compound, case, method, remark, ⁷¹Ga QCC (C_Q) [MHz], EFG asymmetry parameter η
amorphous In-Ga-Zn-O (In:Ga:Zn = 1:3:6), "Ga atom (bonded to 4 O; 2.98 Å from the defect) at interstitial H (charge -1; as a hydroxyl; nearest metals Zn at 2.3 Å, Zn at 2.3 Å, Zn at 2.6 Å, Zn at 2.7 Å and In at 2.8 Å)", DFT (r2SCAN), "such values missed their lab check; a learned potential made the glass; metals trap two of the electrons, and in HSE06 such forms are almost never as stable as charge +1", -13.7, 0.37